First-principles data

Na1 P1 Pt1 S4 [I4/mcm]
functional: r2SCAN meta-GGA
energy separation between the two highest valence bands: 0.43 eV

CuMnCl6 [C2/m]
functional: r2SCAN+U+rVV10
volume per atom: 23.2 Å³/atom